Calculated properties

Task: estimate the r²SCAN result for a Ga atom (bonded to 4 O; 3.30 Å from the defect) at an O vacancy holding one H (charge -1; as H on metal; the missing O was bonded to 2 In and 1 Zn; nearest metals Zn at 1.8 Å, In at 2.3 Å, In at 2.3 Å, Ga at 3.2 Å and Ga at 3.7 Å) in InGaZnO4 in a low-density amorphous state at 4.75 g/cm³ (remark: such values missed their lab check; a learned potential made the glass; metals trap two of the electrons, and in HSE06 such forms are almost never as stable as charge +1).
Answer: ⁷¹Ga C_Q 26.6 MHz and electric field gradient asymmetry parameter 0.30

Q: What does r²SCAN give for the P_Si substitutional defect at the coincidence-site-lattice interface of Si-terminated CoSi2(111) and Ti(0001) (one solute atom per 0.86 nm², matched at 7:12 surface cells, rotated by 10.9°, Ti strained by -2.2% and -2.2%) (remark: not checked against measurements; an idealized interface, with no sites tried inside the Ti; the partner has distorted; the host has moments that may be an artifact; the interface was relaxed in a higher electronic state)?
A: The minimum segregation energy over all sites, relative to a substitutional site in bulk CoSi2 (negative if bound) is -0.72 eV.

Q: What does rev-vdW-DF2 give for H loss from cyclo[CCHCHCHCH]* to the surface, giving cyclo[CCCHCHCH]* + H*, on Rh(211) (remark: this method missed its lab check)?
A: The reaction barrier measured from the adsorbed reactant is 0.83 eV.

Q: What does r²SCAN give for Se at the O position (SeO) in monoclinic HfO2 (on the O site with 4 Hf neighbours at a mean 2.20 Å, net spin 1 μB at charge +5 and 0 μB at charge +4) (remark: it has rearranged away from the named sites; one charge is never the lowest (negative U); an unsure charge correction; one charge would lose its carrier to a band; the host also self-traps holes; from an extrapolated curve; such barriers missed their lab check, and real ones can be far lower)?
A: The E_b (Marcus), hole capture, q = +4 is 0.51 eV.

Q: What does r²SCAN give for C on O's site next to C on O's site in HfZrO4 in Pc (polar orthorhombic phase, Hf and Zr in alternate (001) planes, charge 0, on the O site with 2 Hf at 2.12 to 2.24 Å and 2 Zr at 2.15 to 2.26 Å and the O site with 2 Hf at 2.13 to 2.25 Å and 2 Zr at 2.13 to 2.26 Å) (remark: such values missed their lab check, which had only other elements)?
A: The Zr 3d binding energy shift from the defect-free crystal in the initial-state approximation, for one atom 2.1 Å from the defect centre (lower value of 2 site types at this distance) is -1.32 eV, the initial-state Zr 3d core-level shift (CLS, binding-energy scale) from pristine bulk for one atom in the shell 2.1 Å from the defect center, higher in value of the shell's 2 site classes is -0.96 eV, the initial-state shift in Hf 4f core-electron binding energy (ΔCEBE) from its perfect-crystal value, for a single atom 2.9 Å from the defect center is 0.03 eV, the initial-state shift in Hf 4f core-electron binding energy (ΔCEBE) from its perfect-crystal value, for a single atom 3.0 Å from the defect center is 0.00 eV, the initial-state shift in Hf 4f core-electron binding energy (ΔCEBE) from its perfect-crystal value, for a single atom 3.1 Å from the defect center is 0.14 eV and the initial-state shift in Hf 4f core-electron binding energy (ΔCEBE) from its perfect-crystal value, for a single atom 3.2 Å from the defect center is 0.08 eV.

Q: What does r²SCAN give for a freestanding 1.71 nm (0001) film of Ru in No. 194 (8 atomic layers, with 7.9 O atoms/nm² adsorbed in an ordered layer on the top face, 300 K, current along [11-20]) (remark: not checked against measurements)?
A: The ballistic-limit G/W (chemical potential shift Δμ = -0.2 eV) is 27.5 G₀/nm, the ballistic-limit G/W (chemical potential shift Δμ = -0.1 eV) is 26.8 G₀/nm, the ballistic-limit G/W (chemical potential shift Δμ = +0.1 eV) is 28.3 G₀/nm and the ballistic-limit G/W (chemical potential shift Δμ = +0.2 eV) is 28.8 G₀/nm.

Task: estimate the r2SCAN+rVV10//rev-vdW-DF2 result for CO2 adsorbed on Al/Ni-terminated NiAl(110) (remark: the same calculation in rev-vdW-DF2 missed its lab check on binding energies).
Answer: free energy of adsorption with harmonic vibrational contributions at 200 °C and 10 Pa 0.28 eV, free energy of adsorption with harmonic vibrational contributions at 300 °C and 10 Pa 0.53 eV and free energy of adsorption with harmonic vibrational contributions at 400 °C and 10 Pa 0.77 eV

Q: What does ωB97M-V//ωB97X-D3(BJ) give for the gas-phase dissociation Ir(EtCp)(C2H4)⁻ → Ir(C2H4)⁻ + EtCp (remark: not checked against measurements; a ground state's spin is unsure; spin-contaminated)?
A: The E_diss at 0 K is 4.32 eV.